crystal & space group & theory & absorption of a small sphere in water (400 to 700 nm) [μm²/μm³] & absorption of a small sphere in water (700 to 1350 nm) [μm²/μm³] \\
\hline
Zr$_3$NiIr$_2$Zn$_2$Ga & Amm2 & r²SCAN & 13 & 5.5 \\
HfWZn4 & F-43m & r²SCAN & 12 & 5.7 \\
CrAl$_2$ & Pnma & r²SCAN & 14 & 4.2 \\
PdPt$_5$Zn$_6$ & P2/m & r²SCAN & 21 & 5.7 \\
Co$_5$Zn$_2$SiB$_2$ & P4/mbm & r²SCAN & 19 & 5.1 \\
CeYS$_2$F$_2$ & P4mm & r²SCAN & 1.2 & 0.43 \\
TlMnSeF2 & P4/mmm & r²SCAN & 34 & 10 \\
Sc$_4$AsS$_2$ & Cmcm & r²SCAN & 25 & 8.5 \\
Ni & R$\bar{3}$m & r²SCAN & 13 & 3.2 \\
Sr$_4$Sn$_5$Ge$_2$ & P2/m & r²SCAN & 14 & 8.9 \\
NbPdPt & Imm2 & r²SCAN & 10 & 4.3 \\
Sr$_2$ZnGa$_3$ & Fmmm & r²SCAN & 23 & 5.8 \\
Ca$_3$Rh$_2$Zn$_3$ & Cmcm & r²SCAN & 23 & 6.2 \\
Ti$_4$NiRu & P4/mmm & r²SCAN & 11 & 4.5 \\
MgZrRuRh & P4mm & r²SCAN & 14 & 6.5 \\
Pt7Bi & Fm-3m & r²SCAN & 13 & 3.6 \\
Zr$_2$Ni$_4$AlSb & P$\bar{3}$m1 & r²SCAN & 11 & 5.6 \\
BaAg$_2$Sn$_2$ & I4/mmm & r²SCAN & 19 & 10 \\
CaY & P-3m1 & r²SCAN & 28 & 5.8 \\
Sc$_3$Ni$_2$PdGa$_3$ & P$\bar{6}$2m & r²SCAN & 14 & 5.8 \\
Hf4PTe5 & C2/m & r2SCAN+rVV10 & 16 & 4.5 \\
IrPd3Al4 & P4/mmm & r²SCAN & 28 & 5.1 \\
YNiC & P42/mmc & r²SCAN & 19 & 6.9 \\
Nb2Ni3Si & P63/mmc & r²SCAN & 12 & 3.7 \\
Y$_3$MgAgAu$_2$In$_2$ & Amm2 & r²SCAN & 18 & 4.6 \\
Ba$_2$NdIrO$_6$ & Fm$\bar{3}$m & r²SCAN & 7.9 & 1.1 \\
Ba$_7$Bi$_3$O$_2$ & I4/mmm & r2SCAN+rVV10 & 10 & 4.6 \\
La2CuGa7 & P4mm & r²SCAN & 11 & 4.0 \\
Pt2BiTe & P-3m1 & r2SCAN+rVV10 & 15 & 3.6 \\
RhZn$_2$Al$_6$ & P$\bar{6}$2m & r²SCAN & 7.4 & 3.0 \\
Sc$_4$In$_3$Ga & P4/mmm & r²SCAN & 14 & 7.2 \\
La$_2$Pt$_3$Ga$_5$ & Ibam & r²SCAN & 17 & 6.0 \\